Within r2SCAN + transition-state theory with a kT/h prefactor, ordinary oxygen site in the vicinity of the interface of amorphous Al2O3 on amorphous InGaZnO4 (0.6 Å into the amorphous Al2O3 from interface 1, total charge +1, reaction: O-H → H on another O, sought towards the channel's middle) (remark: one path at one site in one model; not checked against measurements) is found to have a log10(k_forward [s⁻¹]), ZPE included, at 125 °C of 8.6, a log10(k_forward [s⁻¹]), ZPE included, at 400 °C of 10.6, a log10 of the reverse-reaction rate per second with zero-point vibrational energy correction, 125 °C of -6.2 and a log10 of the reverse-reaction rate per second with zero-point vibrational energy correction, 400 °C of 1.8.
Within HSE06, O interstitial near the amorphous Al2O3/amorphous InGaZn4O7 interface (0.3 Å into the amorphous Al2O3 from interface 2, bonded to 1 Al + 1 O at charge 0, bonded to 2 Al + 1 Ga at charge -2, Fermi level at the VBM of amorphous InGaZn4O7, against O2 molecules) (remark: one site in one model; not converged with the cell's size; not checked against measurements) is found to have a formation energy (q = -1) of 2.53 eV and a formation energy (q = -2) of 3.98 eV.
Within transition-state theory on optB88-vdW//r2SCAN+rVV10, the reaction [C6H4N3]* + MoO2Cl2 → Cl* + [C6H4N3]MoO2Cl at a full inhibitor layer of benzotriazole (bound by benzotriazole + OH* → C6H4N3* + H2O; 3.6 per nm²), less one molecule per cell, on amorphous Al2O3 with 7.2 OH per nm² (1.11 nm² cell, gas at 10 Pa) (remark: not checked against measurements; from a constrained structure, not a true saddle; one patch of a glass that a learned potential made; the slab has a lower form; with estimated vibrations) is found to have a log10(k/s⁻¹) from the adsorbed state at 400 °C of -0.6.
AlMe3 adsorbed on fluorinated rutile GeO2(110), with 5.6 terminal F and 5.6 bridging F per nm² (coverage 0.93 per nm², reacted: split into AlCH3 (on F and O) and C2H6 (unbound), 2 Al-C bonds opened and 1 C-C bond formed) was studied in RPBE-D3//r2SCAN+rVV10 (remark: not checked against measurements; electrons probably enter the slab's conduction band, so it's sensitive to the cell and method; depends on the slab's thickness), where its reactive adsorption energy (against half a free Al2Me6 molecule) equals -2.31 eV.
Within HSE06, a H_i-Al_Si pair in β-Si3N4 (space group P6_3/m) (charge -1, spin 1/2, about Cs symmetry, nucleus: Si with 4 N at 1.70 to 1.75 Å, 3.0 Å from the atom with the most spin, mean of 2 alike) (remark: this charge is never the stable one; the isotropic part lacks core polarization) is found to have an A_iso(²⁹Si) of 1.26 MHz and a ²⁹Si anisotropic hyperfine parameter b (with A∥ = a + 2b) of -0.63 MHz.
Er-doped zinc-blende AlN (8.33% of cations replaced) (stress-free, one quasi-random Al44Er4N48 cell) was studied in r2SCAN+rVV10 (remark: not checked against measurements), where its a-axis lattice parameter equals 4.434 angstrom.
perovskite LaScO3 ((001) film at 0% biaxial strain, space group Pnma) was studied in DD-PBE0 on r2SCAN+rVV10 geometries (remark: not checked against measurements), where its calculated energy gap equals 6.1 eV.
Within r2SCAN + Boltzmann transport with electron-phonon scattering, tetragonal Mg (space group I4/mmm) (remark: in the main functional it relaxed into a higher symmetry; the lattice has imaginary phonons at 295 K in one or more functionals) is found to have an electron-phonon resistivity at 295 K along [100] of 3.29 uOhm cm, a phonon-limited electrical resistivity along c at 295 K of 3.29 uOhm cm, a resistivity due to phonon scattering at T = 295 K (1/σ_avg, with σ averaged over directions) of 3.29 uOhm cm and an electron mean free path λ at 295 K, from the ρλ product and the phonon-limited resistivity of 24.8 nm.
gaseous [ZnH(OH)]2 was studied in PBE0-D3(BJ), where its distance from the central Zn to the ligand H atom equals 1.516 angstrom, its distance from the central Zn to the ligand O atom equals 1.937 angstrom, its q(Zn) of the central atom, IAO equals 1.26 e, its net atomic charge of the central zinc atom by Bader partitioning equals 1.02 e and its internuclear distance between the central atoms equals 2.990 angstrom.
Within HSE06, Re_Ga in GaN (in its lowest form at each charge) (remark: not checked against measurements) is found to have a minimum eigenvalue of the elastic dipole tensor P(q = +1), electron chemical potential at the VBM (positive for a defect that expands the host) of 1.2 eV, a median eigenvalue of Pij for q = +1 and EF = Ev (positive = lattice expansion) of 6.5 eV and a P1 in the +1 charge state for EF = Ev (elastic dipole principal values ordered P1 ≥ P2 ≥ P3, positive for dilatation of the crystal) of 7.9 eV.
the reaction RhCp(CO)2* + H* → Rh(CO)2* + CpH* on Si-terminated MnP-type RhSi(011) (axes b < a < c) was studied in optB88-vdW//rev-vdW-DF2 (remark: the same calculation in rev-vdW-DF2 missed its lab check; the path may rise further; a lower path, on which other bonds change too, may exist; only an estimate, as no saddle converged), where its ΔE‡ from the separately adsorbed reactants equals 1.13 eV.
A C atom (in C2H5O; bonded to 3 H and C) of reacted Si(OEt)4 (split into C6H15O3Si (on Mo and O) and C2H5O (on Mo)) on Mo(110) with half a monolayer of O adsorbed at three-fold hollows in a (2×1) pattern (coverage 0.89 per nm²) was studied in r2SCAN+rVV10 (remark: other products may be lower), where its bond length d(C-H) equals 1.09 angstrom, its C–C bond length equals 1.51 angstrom and its height along the surface normal, measured from the adsorbate-free slab's topmost heavy atom equals 2.3 angstrom.